| Crystal | System | Method | Remark | ⁶⁷Zn C_Q [MHz] | ηQ |
|---|---|---|---|---|---|
| amorphous InGaZnO4 generated with a cooling rate of 3 K/ps | Zn atom (bonded to 4 O; to 5 O without the defect; 2.32 Å from the defect) at an O vacancy (charge +2; the missing O was bonded to 1 In, 1 Ga and 2 Zn; nearest metals Zn at 2.1 Å, Zn at 2.3 Å, In at 2.5 Å, Zn at 3.0 Å and Ga at 3.1 Å) | DFT (r2SCAN) | such values missed their lab check; a learned potential made the glass; includes a lasting rearrangement of the glass | -20.6 | 0.78 |